Calculated properties

## MnCoSb2As2 in Pm, No. 6, at 12 gigapascals
DFT (PBE) results
volume per atom: 17 Å³/atom

## FeCoB in Ima2, No. 46
PET-OMat-S (machine-learned potential) results
volume per atom: 9 Å³/atom

## LiZn3SbO6 in R-3c, No. 167
SevenNet-l3i5 (machine-learned potential) results
volume per atom: 12 Å³/atom

## LiCdH2 in P4/mmm, No. 123, at 10 gigapascals
DFT-LDA results
DOS within ~0.2 eV of EF: 0.145 states/eV per atom
mean carrier speed at the Fermi energy: 10.09 10⁵ m/s

## L12 LuAl3 in Pm-3m, No. 221, lattice fixed to that of LuGa3
PW91 results
DOS within ~0.2 eV of EF: 0.352 states/eV per atom

## ScInN2 in C2/m, -0.5% biaxial strain in the (001) plane
DFT (PBEsol) results
maximum first-shell Sc–neighbour separation r_max: 2.289 Å
(001) out-of-plane strain: 0.398 %

## Ti2Nb2Co5Ni in P4/mmm, No. 123
DFT (r2SCAN) results
remark: doubtful: it includes the strain energy of another functional's geometry
E_form: -0.2 eV atom⁻¹

## Nb2S5 in C2/m
DFT (PBEsol) results
unit cell dimension a: 14.36 Å
unit-cell edge length b: 4.790 Å
lattice parameter c: 4.970 Å
mass density: 3.364 g/cm^3
average nearest-neighbor distance: 2.280 Å
lattice angle β of the conventional cell: 90.96 deg

## AlCl3 (aluminium trichloride), 2D slab
DFT (PBE) results
EA: 2.5 eV

## Lu2GaScS6 in P-6m2, No. 187
DFT-LDA results
remark: without LO-TO splitting
maximum zone-center phonon frequency (no LO-TO splitting): 423 cm-1

## PbZnTe2 in R-3m, No. 166, at 2 gigapascals
DFT-LDA results
DOS within ~0.2 eV of EF: 0.199 states/eV per atom
mean carrier speed at the Fermi energy: 6.411 10⁵ m/s

## InAl3O6 in R32, No. 155, ordered R3 structure with 38% unlike-atom pairs
DFT (PBEsol) results
E_rel (reference: R3 ordering, 50% unlike pairs): 4.947 meV atom⁻¹
hole effective mass (harmonic mean over directions): 1.767 mₑ

## TiSn3S2Se6 in P3m1, No. 156
DFT (r2SCAN) results
calculated band gap: 0.4 eV

## Mg4SnSeTe4 in R3m, No. 160
DFT (r2SCAN) results
remark: doubtful: it includes the strain energy of another functional's geometry
E_form: -0.9 eV atom⁻¹

## MoZrN2 in P4/mmm, No. 123, lattice fixed to that of HfZrN2
PET-OMat-S (machine-learned potential) results
Voigt–Reuss–Hill shear modulus: 83.21 GPa
Young's modulus (Voigt–Reuss–Hill average): 217.3 GPa
elastic modulus C11: 300.1 GPa
elastic modulus C12: 165.0 GPa
elastic modulus C13: 94.31 GPa
elastic modulus C33: 372.9 GPa

## MnFe2CoNi8 in Pmm2, No. 25, +1.2% [010] uniaxial strain
MEAM (force field) results
strain energy: 0.862 meV atom⁻¹
σ_uniaxial (tensile > 0): 2.051 GPa

## Au2CuSn in P4mm, No. 99
DFT (PBEsol) results
mass density: 13.81 g/cm^3
average nearest-neighbor distance: 2.652 Å
unit cell dimension a: 3.553 Å
lattice parameter c: 5.489 Å
average distance from the Au site to its first coordination shell: 2.982 Å

## zinc-blende gallium monophosphide
DFT (PBE) results
hole effective mass (harmonic mean over directions): 0.198 mₑ
expt.: hole mass = 0.67 m_e (300 K)

## Sb4Se3Te3 in C2/m, No. 12
HSE03 results
calculated band gap: 0.0 eV
expt.: Sb2Se1.5Te1.5 (alloy): optical gap = 0.09 eV (optical properties)

## Co2Ru3Si10 in I4/mmm, No. 139
DFT (PBEsol) results
mass density: 5.619 g/cm^3
average nearest-neighbor distance: 2.356 Å
unit cell dimension a: 3.724 Å
lattice parameter c: 29.92 Å
average distance from the Ru site to its 8 nearest neighbors: 2.456 Å

## Mo3SnSe8 in Pmm2, No. 25
PET-MAD-S 1.6 (machine-learned potential) results
remark: doubtful: it includes the strain energy of another functional's geometry
E_form: -0.5 eV atom⁻¹

## Ga3AlP3As in Cm, No. 8
r²SCAN+rVV10 results
hole effective mass (harmonic mean over directions): 0.230 mₑ

## HfTa2NbSi4 in Pmm2, No. 25
PET-MAD-S 1.6 (machine-learned potential) results
E_form: -0.3 eV atom⁻¹

## InSbSe3 in R3m, No. 160, ε_biax = -0.75% in the (0001) plane
rVV10 results
volume per atom: 27 Å³/atom

## Ga6P2AsSb3 in Pmm2
DFT (PBEsol) results
mass density: 5.193 g/cm^3
average nearest-neighbor distance: 2.493 Å
unit cell dimension a: 4.115 Å
unit-cell edge length b: 4.115 Å
lattice parameter c: 17.38 Å
average distance from the Ga site to its 4 nearest neighbors: 2.519 Å

## ZrSnS2Se2 in Pm, No. 6, ε_biax = +1.2% in the (100) plane
PBE+D3(BJ) results
strain energy: 2.433 meV atom⁻¹
direction-averaged in-plane stress σip (positive for tension): 1.374 GPa

## Ge4SSe2Te in Pm, No. 6, -1% [010] uniaxial strain
rev-vdW-DF2 results
unit cell dimension a: 4.492 Å
unit-cell edge length b: 3.884 Å
lattice parameter c: 11.10 Å
mass density: 5.214 g/cm^3
average nearest-neighbor distance: 2.557 Å
minimum first-shell coordination distance d_min of Se: 2.578 Å

## trigonal tellurium in P3_121, No. 152, ε_biax = +2% in the (0001) plane
GW (G0W0@PBE) results
calculated band gap: 0.7 eV
expt.: unstrained Te (P3121): band gap = 0.33 eV

## chalcopyrite-type zinc tin antimonide
r²SCANh results
calculated band gap: 0.6 eV
expt.: band gap = 0.4 eV (chalcopyrite)

## CoPdNi2Si8 in Cm, No. 8
DFT (r2SCAN) results
minimum first-shell coordination distance d_min of Pd: 2.434 Å
maximum first-shell Pd–neighbour separation r_max: 2.485 Å

## HfTiO4 (hafnium titanate) in P2_1/m, No. 11
DFT (PBEsol) results
volume per atom: 18 Å³/atom

## TiFe2Co2Ni7 in P-4m2, on the lattice of MnFe2Co2Ni7
DFT-LDA results
net magnetic moment μ: 0.9 Bohr magnetons per atom